1. ordered ZnSe₀.₂₅S₀.₇₅ (No. 215), nitrogen dopant on a sulfur site (N_{S}), ordered alloy: r2SCAN distance between N and its nearest neighbor Zn in the 0 charge state 1.98 Å, N dopant offset from the lattice site at q = 0 0.01 Å